DFT results

1. Hf2ZrNbN4 (P-6m2), Pb substituting for Zr, 1 in 4: DFT-PBEsol electronic DOS in a window of about ±0.4 eV centered on the Fermi energy 0.352 states/eV per atom
2. monoclinic Fe₃PtPd₃Ni₅ (Pm, monoclinic), neutral Fe-on-Pd antisite (FePd) (next to 4 Fe, 3 Ni, 3 Pd and 2 Pt), 24-atom simulation cell: r²SCAN+rVV10 electronic DOS in a window of about ±0.4 eV centered on the Fermi energy 0.632 states/eV per atom, degree of spin polarisation around EF -55.40 %, total magnetization of the cell 32.75 μB, max. atomic spin moment ms 3.376 μB
3. tetragonal Sr₂Zn₄GaSn₃ (P-4m2, tetragonal), Bi incorporated on the Sn sublattice (BiSn) (4-fold site), substitution level 1/12: DFT-r2SCAN electronic DOS in a window of about ±0.4 eV centered on the Fermi energy 0.231 states/eV per atom
4. Mg4Sc6HfZr (I4/mmm): DFT-HSE06 electronic DOS in a window of about ±0.4 eV centered on the Fermi energy 0.721 states/eV per atom, G_VRH 38.50 GPa, modulus of elasticity (Hill average) 94.49 GPa, mixing enthalpy with respect to P4/mmm Mg₂Sc₃Hf and P4/mmm Mg₂Sc₃Zr 0.133 meV atom⁻¹, VRH Poisson's ratio 0.227, polycrystalline longitudinal elastic wave velocity vl 5.411 km/s